Calculated properties

## Si2N2O in Cmc21, Sb on Si's site, net spin 1 μB at charge 0 and 0 μB at charge -1
r2SCAN meta-GGA results
remark: such energies were too low in their lab check
Eem for electron capture at q = 0 (vertical, if radiative): 1.69 eV
vertical photoionization energy for electron emission from charge state -1: 4.17 eV
vertical emission energy for recombination of a valence band hole with the defect in charge state -1: 1.46 eV
vertical valence-band-to-defect transition energy, initial charge 0: 3.93 eV

## a single Co adatom on two layers of pseudomorphic Cu on Ru(0001)
RPBE results
remark: the same calculation in r2SCAN+rVV10 missed its lab check on metal adatoms; the added element's arrangement is assumed
adsorption energy referenced to the isolated gas-phase atom (negative if bound): -2.342 eV